Computed values

Sr2AgBi (Fm-3m, #225) / r2SCAN / ρ 6.302 g/cc / mean nearest-neighbour distance 3.479 Å / lattice parameter a 8.035 Å / d_min(Bi–any atom) 3.479 Å
Mo2CrTiN4 (P-3m1, #164) / r2SCAN / ρ 7.641 g/cc / mean nearest-neighbour distance 2.116 Å / lattice parameter a 2.835 Å / lattice parameter c 10.86 Å / mean distance between the titanium site and the 6 closest atoms 2.158 Å
NaCd2InS4 (Pmm2, #25) / PBEsol / ρ 3.975 g/cc / mean nearest-neighbour distance 2.468 Å
La6In2N (Fm-3m) / PBEsol / ρ 6.962 g/cc / mean nearest-neighbour distance 2.714 Å / lattice parameter a 10.09 Å / average La-site bond length (first coordination sphere) 2.469 Å
Ge2W2S3Se5 (P3m1, #156) / r²SCAN+rVV10 / ρ 6.705 g/cc / mean nearest-neighbour distance 2.479 Å / lattice parameter a 3.443 Å / lattice parameter c 24.23 Å / mean distance between the germanium site and the 6 closest atoms 2.484 Å
CrPt2 (Cm, #8) / PBEsol (remark: doubtful) / ρ 17.23 g/cc / mean nearest-neighbour distance 2.614 Å / lattice parameter a 10.01 Å / lattice parameter b 2.767 Å / lattice parameter c 6.383 Å / cell angle beta (conventional cell) 105.4 degrees
Ti3Ru2Al (P4/mmm, #123) / r2SCAN / ρ 6.929 g/cc / mean nearest-neighbour distance 2.655 Å / lattice parameter a 3.109 Å / lattice parameter c 9.242 Å / mean distance between the ruthenium site and the 12 closest atoms 2.799 Å
AgCu2O4 (P2/m, #10) / PBEsol / ρ 5.847 g/cc / mean nearest-neighbour distance 1.872 Å
La2PdZnSb2O2 (P-4m2, #115) / r2SCAN / ρ 7.095 g/cc / mean nearest-neighbour distance 2.546 Å / lattice parameter a 4.105 Å / lattice parameter c 10.07 Å / mean distance between the antimony site and the 4 closest atoms 2.711 Å
In2Ga2NSb3 (R-3m, #166) / r2SCAN / ρ 7.158 g/cc / mean nearest-neighbour distance 2.681 Å / lattice parameter a 3.792 Å / lattice parameter c 41.83 Å / mean distance between the nitrogen site and the 6 closest atoms 2.506 Å
CaPd2Sn2 (I4/mmm) / PBEsol / ρ 7.285 g/cc / mean nearest-neighbour distance 2.795 Å / lattice parameter a 4.559 Å / lattice parameter c 10.76 Å / mean distance between the palladium site and the 4 closest atoms 2.615 Å
Y3PdLi2 (P4/mmm, #123) / r2SCAN / ρ 4.417 g/cc / mean nearest-neighbour distance 3.121 Å / lattice parameter a 3.621 Å / lattice parameter c 11.10 Å / mean distance between the lithium site and the 14 closest atoms 3.407 Å
Tl3ClBr2 (P-3m1, #164) / HSE06 / ρ 6.014 g/cc / mean nearest-neighbour distance 3.323 Å / lattice parameter a 4.721 Å / lattice parameter c 11.56 Å / mean distance between the thallium site and the 6 closest atoms 3.339 Å
CaLa3Pt2Si2 (P1) / r2SCAN / ρ 7.360 g/cc / mean nearest-neighbour distance 2.774 Å / lattice parameter a 7.175 Å / lattice parameter b 7.203 Å / lattice parameter c 8.938 Å
BaSrAl2F10 (Imm2, #44) / r2SCAN / ρ 3.735 g/cc / mean nearest-neighbour distance 1.904 Å / lattice parameter a 5.194 Å / lattice parameter b 11.00 Å / lattice parameter c 7.298 Å / mean distance between the aluminum site and the 4 closest atoms 1.674 Å
copper germanide (Pm-3m, #221) / PBEsol / ρ 8.916 g/cc / mean nearest-neighbour distance 2.588 Å / lattice parameter a 3.660 Å / mean distance between the copper site and the 12 closest atoms 2.588 Å
Rb2CuAuI6 (I4/mmm, #139) / HSE06 / ρ 4.744 g/cc / mean nearest-neighbour distance 2.900 Å / lattice parameter a 8.291 Å / lattice parameter c 12.15 Å / mean distance between the rubidium site and the 12 closest atoms 4.215 Å
TiCoIrAl (P4222, #93) / r2SCAN / ρ 10.02 g/cc / mean nearest-neighbour distance 2.579 Å / lattice parameter a 5.999 Å / lattice parameter c 6.008 Å / mean distance between the iridium site and the 14 closest atoms 2.771 Å
CoNi3Pd4 (R3m, #160) / r2SCAN / ρ 10.47 g/cc / mean nearest-neighbour distance 2.566 Å / lattice parameter a 2.671 Å / lattice parameter c 50.89 Å / mean distance between the palladium site and the 12 closest atoms 2.672 Å
BeHgZn3Se5 (C2, #5), C2 ordered phase, 50% dissimilar pairs / HSE06 / ρ 5.800 g/cc / mean nearest-neighbour distance 2.429 Å / lattice parameter a 5.651 Å / lattice parameter b 28.72 Å / lattice parameter c 5.649 Å / cell angle beta (conventional cell) 90.00 degrees
RuCo3NiAg3 (P1, #1), P1 ordered phase, 47% dissimilar pairs / PBEsol / ρ 10.37 g/cc / mean nearest-neighbour distance 2.470 Å / lattice parameter a 4.901 Å / lattice parameter b 5.254 Å / lattice parameter c 8.833 Å
Mg2Pb2S3Se (Cmm2, #35) / PBEsol / ρ 4.571 g/cc / mean nearest-neighbour distance 2.570 Å / lattice parameter a 8.408 Å / lattice parameter b 8.707 Å / lattice parameter c 6.334 Å / mean distance between the lead site and the 4 closest atoms 2.843 Å
In5As2Sb3 (Immm, #71) / r2SCAN / ρ 6.919 g/cc / mean nearest-neighbour distance 2.904 Å / lattice parameter a 4.149 Å / lattice parameter b 5.936 Å / lattice parameter c 21.23 Å / mean distance between the arsenic site and the 6 closest atoms 2.895 Å
tantalum nitride (P63/mmc, #194) / r2SCAN (remark: doubtful) / ρ 15.20 g/cc / mean nearest-neighbour distance 2.213 Å [measured: TaN (hexagonal, P-62m): density = 14.1 g/cm³ (directly measured, not X-ray density)]
YbPd3B (Pm-3m, #221) / PBEsol / ρ 11.25 g/cc
V5MnNi4 (P4/mmm, #123) / r2SCAN (remark: doubtful) / ρ 7.572 g/cc / mean nearest-neighbour distance 2.516 Å / lattice parameter a 2.516 Å / lattice parameter c 18.85 Å / mean distance between the nickel site and the 8 closest atoms 2.538 Å
Cs2Na2HgSb2 (R-3m, #166) / PBEsol / ρ 4.124 g/cc / mean nearest-neighbour distance 3.148 Å / lattice parameter a 5.692 Å / lattice parameter c 32.54 Å / mean distance between the sodium site and the 12 closest atoms 4.023 Å
PbSn4Se5 (R-3m, #166) / r2SCAN / ρ 6.455 g/cc / mean nearest-neighbour distance 3.018 Å / lattice parameter a 4.278 Å / lattice parameter c 52.44 Å / mean distance between the selenium site and the 6 closest atoms 3.026 Å
WPd4Ag (Pmmm, #47) / r2SCAN / ρ 12.96 g/cc / mean nearest-neighbour distance 2.682 Å / lattice parameter a 2.772 Å / lattice parameter b 3.996 Å / lattice parameter c 8.295 Å / mean distance between the tungsten site and the 12 closest atoms 2.754 Å
AgS2O5 (C2/c) / r²SCAN+D3(BJ) / ρ 3.433 g/cc / mean nearest-neighbour distance 1.595 Å / lattice parameter a 12.42 Å / lattice parameter b 5.530 Å / lattice parameter c 7.570 Å / cell angle beta (conventional cell) 110.4 degrees
L12 PdCu3 (Pm-3m, #221), -2% strain applied along the [001] axis / r2SCAN / ρ 9.955 g/cc / mean nearest-neighbour distance 2.585 Å / minimum distance from Pd to its nearest neighbors 2.585 Å / longest Pd–neighbour distance in the first coordination sphere 2.622 Å / mean transverse strain ε_trans 0.844 %
Ru2Co2Ni3 (Cmmm) / r2SCAN / ρ 9.943 g/cc / mean nearest-neighbour distance 2.406 Å / lattice parameter a 3.857 Å / lattice parameter b 17.21 Å / lattice parameter c 2.495 Å / mean distance between the ruthenium site and the 12 closest atoms 2.592 Å